Simulation summary

At the WC level, Ge1 Mo1 Si1 (space group I4mm) shows a density of states within about 0.2 eV of the Fermi energy of 0.117 states/eV per atom.
At the DFT-PBE level, the (100) surface of GaAl2As3 (space group Imm2) (8.1 Å film) shows an average nearest-neighbor distance of 2.464 Å, a distance between the top and bottom atomic planes of the slab of 6.604 Å and a minimum nearest-neighbour distance of 2.449 Å.
At the revPBE level, Ge1 Pb1 S1 Se1 (1 0 0) (space group Pmn2_1) (4.0 Å thick film) (remark: doubtful: it includes the strain energy of another functional's geometry) shows a γ_surf of 0.1 J/m^2.
According to DFT-PBEsol, the (100) surface of Bi2NbVO8 (space group I-4m2) (11.1 Å film) has a conduction band minimum below the vacuum level of 4.8 eV.
At the DFT-r2SCAN level, a Zn atom occupying an Al lattice site (Zn_Al) in Al1 O3 Y1 (space group R32) (substitution level 1/8) shows a M_tot per cell of 1 μ_B and a maximum local spin moment of 0.104 μ_B.
According to DFT-PBE, C40 VSi2 (space group P6222) has a density of states within about 0.2 eV of the Fermi energy of 0.576 states/eV per atom.
At the DFT-PBE level, CsKBa4As2Br4 (space group Imm2) (remark: doubtful) shows an orientationally averaged electronic relative permittivity ε_r,∞ of 4.779.
At the DFT-PBEsol level, the (100) surface of LaCuOSe (space group P4/nmm) (6.0 Å film) shows a conduction band minimum below the vacuum level of 2.4 eV.
At the PET-MAD-S 1.6 (machine-learned potential) level, As1 Ga5 N1 P3 (space group Cm) shows a V/N of 19 Å³ per atom.
At the DFT-PBEsol level, a P atom occupying an O lattice site (P_O) (next to 3 Ga) in Al1 Ga1 In2 O6 (space group P-6m2) (doped with 4.17% phosphorus) shows a unit-cell parameter a of 3.307 Å, a length of lattice vector c of 12.44 Å, a doped-site bond distance d_avg, averaged over the 3 nearest neighbours of 2.189 Å and a ΔV/V (per-atom volumes) of 4.688 %.
According to DFT-r2SCAN, a Pb atom occupying a Bi lattice site (Pb_Bi) (4-fold site) in Bi3 Pt2 (space group P6_3/mmc) (doped with 4.17% lead) has a density of states within about 0.4 eV of the Fermi energy of 0.479 states/eV per atom.
At the PET-OMat-S (machine-learned potential) level, Ru1 Si1 V1 (1 1 0) (space group F-43m) (6.0 Å thick film) shows a γ_surf of 1.8 J/m^2.
According to PW91, Ag1 Al2 Cu1 (1 0 0) (space group Imm2) (4.4 Å thick film) has a γ_surf of 1.2 J/m^2.
According to DFT-PBEsol, the (001) surface of rutile TiO2 (space group P42/mnm) (5.9 Å film) has a conduction band minimum below the vacuum level of 4.1 eV. Experiment gives TiO2 (rutile, P42/mnm) an electron affinity of 4 eV (single crystal, derived from Au barrier height, assuming effective mass 9 m0, Au Schottky barrier).
According to DFT-PBEsol, C1 Si3 Ta4 (space group Pm-3m) (remark: doubtful: it includes the strain energy of another functional's geometry) has an E_form of 0.1 eV atom⁻¹.
At the DFT-PBEsol level, a neutral vacant Ta site (Va_Ta) in Mo1 N2 Ta1 (space group P-3m1) (36 atoms per supercell) shows a density of states within about 0.4 eV of the Fermi energy of 0.317 states/eV per atom.